Q: What does r²SCAN+rVV10, without spin-orbit coupling, averaged at 300 K, over all directions give for pyrite-type MgSe2 (space group Pa-3)?
A: The mean hole mass is 0.84 mₑ.